Crystal	Symmetry	Functional	Remark	Formation energy from the elements [eV per atom]
MnIrTe	F-43m	RPA@PBEsol	doubtful: it includes the strain energy of another functional's geometry	-0.16
BiScO3	R3c, rhombohedral	r²SCAN	-	-2.58
La2Rh	P-3m1, trigonal	N12	-	-0.44
TiNbAgAl5	P4/mmm, tetragonal	LDA	doubtful: it includes the strain energy of another functional's geometry	-0.22
RuIr2Ag	P3m1	r²SCAN	-	0.24
C3Ge3Si2	Pmm2, orthorhombic	PET-OMat-S (machine-learned potential)	-	0.35
Cs2Li2SeTe	P4mm, tetragonal	SevenNet-0 (machine-learned potential)	-	-1.13
FrRbSeS3	Cm, monoclinic	SG4	-	-0.52
RbCdIrCl6	P312	LDA	-	-1.21
Ba2CoSbO6	Fm-3m, cubic	PBEsol	not the ground state	-1.97
PtNiB2	Pmn2_1, orthorhombic	r²SCAN	-	-0.08
Cu2MgSiO4	C2/m, monoclinic	BEEF-vdW	-	-1.85